Simulation summary

| crystal | space group | observed | method | remark | formation energy [eV/atom] |
|---|---|---|---|---|---|
| rhombohedral CdZn6S7 | R3m | - | PBEsol | - | -0.79 |
| rhombohedral CdAl4Sb4Te | R3m | - | r2SCAN | - | -0.32 |
| rhombohedral ordered Sn0.2Ge0.1Si0.7 | R3m | - | HSE06 | doubtful: it includes the strain energy of another functional's geometry | 0.13 |
| orthorhombic V6Mo3ZnSn2 | Immm | - | MACE-MPA-0 (machine-learned potential) | - | 0.05 |
| Mg4ZnAl | I422 | - | BLYP+SOC | - | -0.09 |
| tetragonal InGa3P2Sb2 | P-4m2 | - | PET-OMat-S (machine-learned potential) | - | -0.19 |
| cubic ZrS2 | Fd-3m | ZrS2 (α, P-3m1): formation enthalpy -577.39 kJ/mol (298 K) | LDA | - | -1.67 |
| trigonal KTlO2 | P-3m1 | - | r2SCAN | - | -1.15 |
| tetragonal Rb2HgSe2 | I4/mmm | - | SOGGA11 | doubtful: it includes the strain energy of another functional's geometry | -0.74 |
| rhombohedral Cs2KCu3As2 | R-3m | - | HSE06 | - | -0.35 |
| trigonal InGaAlP3 | P3m1 | - | vdW-DF-cx | - | -0.37 |
| cubic YScCu2 | Fm-3m | - | PBEsol | - | -0.23 |
| Nb2In | I4/mmm | - | RPA@r2SCAN | - | -0.04 |
| cubic YScRhNi | F-43m | - | r2SCAN | - | -0.65 |
| tetragonal PtZnAu2 | I4/mmm | - | PET-OMAD-S (machine-learned potential) | - | -0.22 |
| orthorhombic Ti3Mo3Al2 | Pmm2 | - | PBEsol | - | -0.24 |